Crystal & Space group & Theory & Calculated lowest direct bandgap [eV] \\
\hline
Ce$_{2}$ZrO$_{6}$ & Immm & HSE03 & 3.317 \\